{"formula": "Si3H8 adsorbed on Si-terminated Mo3Si(110) precovered with 3.7 N(CH3)2 per nm²", "case": "1.35 nm² cell", "xc": "rev-vdW-DF2", "remark": "the layer rearranges into a higher form than its reference, and a lower one may exist; an adsorbate has partly split; the search may have missed a lower arrangement of the layer", "d(Si_ads–Mo_surf), shortest [Å]": 2.57, "shortest adsorbate-surface Si-Si bond length [Å]": 2.50, "d(H_ads–Mo_surf), shortest [Å]": 1.82, "largest Si-H bond length inside the adsorbate [Å]": 1.66, "max. Si-Si bond length (adsorbate) [Å]": 2.86}
{"formula": "amorphous phase of In-Ga-Zn-O with 1:3:6 cation stoichiometry", "case": "In atom (bonded to 5 O; 3.42 Å from the defect) at interstitial H (charge -1; as H on metal; nearest metals Zn at 1.7 Å, Zn at 1.7 Å, Zn at 3.1 Å, Zn at 3.1 Å and Zn at 3.3 Å)", "xc": "LAK on r²SCAN geometries", "remark": "such values missed their lab check, which had only other elements; a learned potential made the glass; usually not the lowest form at this charge; the sign means little, as η is near 1", "nuclear quadrupole interaction constant C_Q(¹¹⁵In) [MHz]": -180}
{"formula": "SF6 on bare beta-Si3N4(0001)", "case": "coverage 0.67 per nm², reacted: split into SF2 (on N) and 4 × F (on Si), 4 S-F bonds opened", "xc": "HSE06-D3//r²SCAN+rVV10", "remark": "not checked against measurements; the surface is metastable, as it has a lower form; other products may be lower", "reactive adsorption energy from the gas (negative if exothermic) [eV]": -13.33}
{"formula": "0.25 ML O(fcc)/Ir(111)-(2×2)", "case": "C atom (in C4H11NSi; bonded to 2 H, N and C; one of 2 alike) of reacted SiH3(NEt2) (split into C4H11NSi (on Ir and O), OH (with O from the slab, with no bond to the surface) and H (on Ir)), coverage 0.98 × 10¹⁴ cm⁻²", "xc": "RPBE ΔSCF on r²SCAN+rVV10 geometries", "remark": "not checked against measurements; other products may be lower", "core-level C 1s binding-energy shift (relative to C bonded to 2 H, N and C in gaseous SiH3(NEt2), after adding the adsorbate-free surface's work function) [eV]": -0.88}